Computed values

formula & symmetry & case & theory & remark & result & measured \\
\hline
Ga$_{2}$Al$_{3}$N$_{3}$P$_{2}$ & #160 & P-site Si (next to 1 Al and 3 Ga), sublattice concentration 1/8 & MS-PBEl & doubtful: it includes the strain energy of another functional's geometry & substitution energy E$_{sub}$ 1.71 eV & - \\
ZrO2 & P42/nmc & Gd substituting for Zr, 1 in 8 & PBEsol & - & theoretical widest band gap in the vicinity of the Fermi level 3.227 eV; theoretical ε(lowest unoccupied) − ε(highest occupied) 0.000 eV & undoped ZrO2 (tetragonal, P42/nmc): band gap = 5.8 eV \\
CaHf3N4 & P63/mmc & - & r²SCAN & - & density of states within about 0.4 eV of the Fermi energy 0.233 states/eV per atom & - \\
LaFeSi$_{2}$ (100) & #63 & thickness t = 8.2 Å & r²SCAN & - & average nearest-neighbor distance 2.496 Å; geometric slab thickness excluding atomic radii 6.941 Å; shortest nearest-neighbor distance 2.274 Å & - \\
HfTa$_{2}$N & #129 & - & r²SCAN & - & cell volume per atom 15.1 Å^3/atom & - \\
LaHCl$_{2}$ & #160 & freestanding sheet, 3-layer & r2SCAN+D3(BJ) & - & theoretical band-gap energy 4.62 eV & - \\
SnGe$_{3}$ (110) & #25 & d$_{slab}$ = 10.6 Å, hydrogen termination & LDA & - & theoretical smallest direct gap 0.953 eV & - \\
CaMg$_{5}$AlIn & #15 & - & PBEsol & - & cell volume per atom 23.2 Å^3/atom & - \\
2H-NiBaO3 & - & Pd_{Ni} center, 1 out of 6 & r²SCAN & - & substitution energy E$_{sub}$ 1.49 eV & - \\
ScPS$_{4}$ & #2 & freestanding sheet, 1 layer thick & rVV10 & - & EA 4.78 eV & - \\
BaSrSe2O8 & R-3, #148 & - & SevenNet-0 (machine-learned potential) & - & formation enthalpy -1.70 eV per atom & - \\
ScHfRuCo (110) & #99 & thickness t = 4.5 Å & HSE06 & - & density of states within about 0.2 eV of the Fermi energy 0.292 states/eV per atom; near-E$_{F}$ spin polarization -13.29 %; largest single-site spin moment (m$_{max}$) 1.727 μB & - \\
KHS & R3m & (11-20) surface, 7.4 Å film & MACE-MPA-0 (machine-learned potential) & - & surface energy σ 0.24 J m-2 & - \\
YCuP (110) & #109 & thickness t = 4.1 Å & PBEsol & - & theoretical band-gap energy 0.00 eV & - \\
Te$_{2}$O$_{3}$ClF & #1 & - & HSE06+D3 & - & theoretical band-gap energy 4.10 eV & - \\
Ir$_{2}$Si (001) & #62 & thickness t = 15.3 Å & N12 & - & density of states within about 0.2 eV of the Fermi energy 0.583 states/eV per atom & - \\